Simulation summary

| Formula | System | Theory | Remark | Result |
|---|---|---|---|---|
| (0001)-oriented α-Al2O3 with its surface hydroxylated to 15.3 bridging OH per nm² | surface O atom (bonded to H and Al, and to Al of the adsorbate; donating 2 H bonds to O; 0.2 Å above the adsorbate-free surface's top heavy atom) beside the adsorbed product of the step O-H* + O-AlMe(OiPr)* → (O)2Al(OiPr)* + CH4 (earlier: AlMe2(OiPr) monomer binds at O-H and loses Me as CH4), θ = 0.73 nm⁻² | r2SCAN+rVV10 | the product may have lower forms | bond length d(O-H) 0.98 Å; bond length d(O-Al) 1.87 Å; surface–adsorbate O–Al bond length 1.85 Å; shortest H···O distance as hydrogen-bond donor 2.05 Å |
| α-cristobalite SiO2(101) with 4.9 single silanols per nm² | surface O atom (bonded to H and Si, and to Hf of the adsorbate; level with the adsorbate-free surface's top heavy atom) beside the adsorbed product of the step O-Hf(NEtMe)3* + H2O2 → O-Hf(NEtMe)2(OOH)* + HNEtMe (earlier: Hf(NEtMe)4 binds at O-H and loses NEtMe as HNEtMe), coverage 0.61 per nm² | r2SCAN+rVV10 | the product may have lower forms | bond length d(O-H) 0.96 Å; bond length d(O-Si) 1.65 Å; surface–adsorbate O–Hf bond length 2.48 Å |
| hydroxyl-covered monoclinic HfO2(-111) with OH densities of 2.3 nm⁻² (terminal) and 2.3 nm⁻² (bridging) | surface O atom (bonded to H and Hf, and to Hf of the adsorbate; level with the adsorbate-free surface's top heavy atom) beside intact adsorbed Hf(NEtMe)4, θ = 0.76 nm⁻² | r2SCAN+rVV10 | - | bond length d(O-H) 0.96 Å; bond length d(O-Hf) 2.12 Å; surface–adsorbate O–Hf bond length 2.15 Å |
| amorphous InGaZnO4 with 6.9 OH per nm² | surface O atom (bonded to H, Ga and Zn, and to Mo of the adsorbate; 0.3 Å below the adsorbate-free surface's top heavy atom) beside intact adsorbed MoO2Cl2, coverage 0.86 per nm² | r2SCAN+rVV10 | one small patch, and a learned potential made the glass; the surface is metastable, as it has a lower form; partly dissociated, with a bond stretched by over 18%; at best metastable, as a reacted form is lower; a bond of the surface opens | bond length d(O-H) 0.97 Å; bond length d(O-Ga) 2.02 Å; bond length d(O-Zn) 2.19 Å; surface–adsorbate O–Mo bond length 2.27 Å |